Q: What does r2SCAN+rVV10//rev-vdW-DF2 give for the AlH(CH₃)₂Cl + TiCl₃ → Al(CH₃)₂Cl + TiHCl₃ reaction with all species adsorbed on Al-terminated Al₃Ti(110) (remark: this method puts whole depositions too far uphill; may include the slab's own magnetism; an adsorbate has partly split)?
A: The ΔE of reaction with adsorbates at infinite separation is -0.01 eV.

Q: What does RPBE//rev-vdW-DF2 give for the reaction SiBrCH3* → CH3* + SiBr* on Si-terminated TiSi(210) (axes b < c < a) (remark: not checked against measurements)?
A: The ΔE of reaction with adsorbates at infinite separation is 0.93 eV.